Computed values

| Formula | Symmetry | Method | Result |
|---|---|---|---|
| GaRuSbO6 | P42nm, tetragonal | DFT (r2SCAN) | electron DOS effective mass 9.2 m0; effective density of states in the conduction band at 300 K 7e+20 cm⁻³; energy offset of the next same-spin conduction band 0.00 eV; hole effective mass 2.3 m0; hole density-of-states effective mass 5.7 m0; hole effective density of states (Nv) at 300 K 3.4e+20 cm⁻³ |
| C18H22N2O6 | C2, monoclinic | r2SCAN+rVV10 | electron DOS effective mass 15 m0; effective density of states in the conduction band at 300 K 1.4e+21 cm⁻³; energy of the next conduction band above the lowest one 2.56 eV; hole effective mass 4.0 m0; hole density-of-states effective mass 3.5 m0; hole effective density of states (Nv) at 300 K 1.7e+20 cm⁻³ |
| K3Na2TlBr6 | C2/m | r2SCAN+rVV10 | electron DOS effective mass 1.1 m0; effective density of states in the conduction band at 300 K 2.9e+19 cm⁻³; energy of the next conduction band above the lowest one 0.52 eV; hole effective mass 2.5 m0; hole density-of-states effective mass 3.0 m0; hole effective density of states (Nv) at 300 K 1.3e+20 cm⁻³ |
| CsRa2Cr2F11 | I4/mmm, tetragonal | r2SCAN+U | electron DOS effective mass 4.7 m0; effective density of states in the conduction band at 300 K 2.6e+20 cm⁻³; energy offset of the next same-spin conduction band 0.21 eV; hole density-of-states effective mass 29 m0; hole effective density of states (Nv) at 300 K 4e+21 cm⁻³; valence-band separation Ev1 − Ev2 within the VBM spin channel 0.00 eV |
| Na2Zn3(SeO3)4 | C2/c, monoclinic | DFT (r2SCAN) | electron DOS effective mass 5.3 m0; effective density of states in the conduction band at 300 K 3e+20 cm⁻³; energy of the next conduction band above the lowest one 0.00 eV; hole effective mass 3.9 m0; hole density-of-states effective mass 4.6 m0; hole effective density of states (Nv) at 300 K 2.5e+20 cm⁻³ |
| PrSc(BO3)2 | R-3, rhombohedral | DFT (r2SCAN) | electron DOS effective mass 3.1 m0; effective density of states in the conduction band at 300 K 1.4e+20 cm⁻³; energy of the next conduction band above the lowest one 0.36 eV; hole effective mass 1.9 m0; hole density-of-states effective mass 4.1 m0; hole effective density of states (Nv) at 300 K 2.1e+20 cm⁻³ |
| C15H16O2S2 | P-1, triclinic | r2SCAN+rVV10 | electron DOS effective mass 7.7 m0; effective density of states in the conduction band at 300 K 5.4e+20 cm⁻³; energy of the next conduction band above the lowest one 0.00 eV; hole effective mass 5.1 m0; hole density-of-states effective mass 5.1 m0; hole effective density of states (Nv) at 300 K 2.9e+20 cm⁻³ |
| ZnScAlO4 | Imma, orthorhombic | DFT (r2SCAN) | electron DOS effective mass 0.40 m0; effective density of states in the conduction band at 300 K 6.3e+18 cm⁻³; energy of the next conduction band above the lowest one 0.75 eV; hole effective mass 2.0 m0; hole density-of-states effective mass 4.1 m0; hole effective density of states (Nv) at 300 K 2.1e+20 cm⁻³ |
| Rb3Ac2InO6 | C2/m, monoclinic | DFT (r2SCAN) | electron DOS effective mass 0.38 m0; effective density of states in the conduction band at 300 K 5.9e+18 cm⁻³; energy of the next conduction band above the lowest one 2.02 eV; hole effective mass 2.4 m0; hole density-of-states effective mass 6.5 m0; hole effective density of states (Nv) at 300 K 4.2e+20 cm⁻³ |
| Mg2ScMoO6 | P1, triclinic | r2SCAN+U | electron DOS effective mass 7.4 m0; effective density of states in the conduction band at 300 K 5e+20 cm⁻³; energy offset of the next same-spin conduction band 0.08 eV; hole effective mass 8.7 m0; hole density-of-states effective mass 9.9 m0; hole effective density of states (Nv) at 300 K 7.9e+20 cm⁻³ |
| CsMnNpS3 | P21/m | r2SCAN+rVV10 | electron DOS effective mass 1.9 m0; effective density of states in the conduction band at 300 K 6.6e+19 cm⁻³; energy offset of the next same-spin conduction band 0.14 eV; hole effective mass 0.86 m0; hole density-of-states effective mass 3.5 m0; hole effective density of states (Nv) at 300 K 1.6e+20 cm⁻³ |
| C5H4N2O7U | P21/c, monoclinic | r2SCAN+rVV10 | electron DOS effective mass 41 m0; effective density of states in the conduction band at 300 K 6.5e+21 cm⁻³; energy of the next conduction band above the lowest one 0.00 eV; hole effective mass 14 m0; in-plane hole mass 15 m0; hole density-of-states effective mass 7.4 m0 |
| CaCrSi2O6 | C2/c, monoclinic | r2SCAN+U | electron DOS effective mass 4.8 m0; effective density of states in the conduction band at 300 K 2.6e+20 cm⁻³; energy offset of the next same-spin conduction band 0.12 eV; hole density-of-states effective mass 28 m0; hole effective density of states (Nv) at 300 K 3.8e+21 cm⁻³; valence-band separation Ev1 − Ev2 within the VBM spin channel 0.00 eV |
| elpasolite Na2LiAlH6 | - | DFT (r2SCAN) | electron DOS effective mass 0.84 m0; effective density of states in the conduction band at 300 K 1.9e+19 cm⁻³; energy of the next conduction band above the lowest one 1.30 eV; hole effective mass 0.67 m0; hole density-of-states effective mass 1.7 m0; hole effective density of states (Nv) at 300 K 5.7e+19 cm⁻³ |
| MgRuTeO6 | P42nm, tetragonal | DFT (r2SCAN) | electron DOS effective mass 14 m0; effective density of states in the conduction band at 300 K 1.3e+21 cm⁻³; energy offset of the next same-spin conduction band 0.00 eV; hole effective mass 3.9 m0; hole density-of-states effective mass 9.3 m0; hole effective density of states (Nv) at 300 K 7.1e+20 cm⁻³ |
| PHS2 | Pna21, orthorhombic | r2SCAN+rVV10 | electron DOS effective mass 2.0 m0; effective density of states in the conduction band at 300 K 7e+19 cm⁻³; energy of the next conduction band above the lowest one 0.36 eV; hole effective mass 2.6 m0; hole density-of-states effective mass 6.8 m0; hole effective density of states (Nv) at 300 K 4.5e+20 cm⁻³ |
| K3Fe2(PO4)3 | C2/c, monoclinic | r2SCAN+U | electron DOS effective mass 23 m0; effective density of states in the conduction band at 300 K 2.7e+21 cm⁻³; energy offset of the next same-spin conduction band 0.00 eV; hole effective mass 40 m0; hole density-of-states effective mass 16 m0; hole effective density of states (Nv) at 300 K 1.6e+21 cm⁻³ |
| Mg14FeCrO16 | Pmmm, orthorhombic | r2SCAN+U | electron DOS effective mass 5.0 m0; effective density of states in the conduction band at 300 K 2.8e+20 cm⁻³; energy offset of the next same-spin conduction band 0.12 eV; hole effective mass 9.6 m0; hole density-of-states effective mass 7.9 m0; hole effective density of states (Nv) at 300 K 5.6e+20 cm⁻³ |
| Ba2EuSbO6 | Fm-3m | DFT (r2SCAN) | electron DOS effective mass 3.2 m0; effective density of states in the conduction band at 300 K 1.4e+20 cm⁻³; energy offset of the next same-spin conduction band 4.22 eV; separation between the spin-up and spin-down conduction band minima 3.70 eV; hole effective mass 2.3 m0; hole density-of-states effective mass 3.5 m0 |
| Pt3TeO8 | P63mc, hexagonal | DFT (r2SCAN) | electron DOS effective mass 3.4 m0; effective density of states in the conduction band at 300 K 1.6e+20 cm⁻³; energy of the next conduction band above the lowest one 0.21 eV; hole effective mass 1.2 m0; hole density-of-states effective mass 1.7 m0; hole effective density of states (Nv) at 300 K 5.7e+19 cm⁻³ |
| CdGa4Sb4S | R3m, rhombohedral | r2SCAN+rVV10 | electron DOS effective mass 0.059 m0; effective density of states in the conduction band at 300 K 3.6e+17 cm⁻³; energy of the next conduction band above the lowest one 0.36 eV; hole effective mass 0.40 m0; hole density-of-states effective mass 0.93 m0; hole effective density of states (Nv) at 300 K 2.2e+19 cm⁻³ |
| Ba2ZrGeO6 | Fm-3m, cubic | DFT (r2SCAN) | electron DOS effective mass 0.94 m0; effective density of states in the conduction band at 300 K 2.3e+19 cm⁻³; energy of the next conduction band above the lowest one 0.32 eV; hole effective mass 2.0 m0; hole density-of-states effective mass 6.8 m0; hole effective density of states (Nv) at 300 K 4.4e+20 cm⁻³ |
| Han purple (BaCuSi2O6) | I41/acd, tetragonal | DFT (r2SCAN) | electron DOS effective mass 29 m0; effective density of states in the conduction band at 300 K 3.9e+21 cm⁻³; energy offset of the next same-spin conduction band 0.00 eV; hole effective mass 44 m0; hole density-of-states effective mass 25 m0; hole effective density of states (Nv) at 300 K 3.1e+21 cm⁻³ |
| C5H8O3 | C2/c | r2SCAN+rVV10 | electron DOS effective mass 3.9 m0; effective density of states in the conduction band at 300 K 1.9e+20 cm⁻³; energy of the next conduction band above the lowest one 0.40 eV; hole effective mass 4.0 m0; hole density-of-states effective mass 4.7 m0; hole effective density of states (Nv) at 300 K 2.6e+20 cm⁻³ |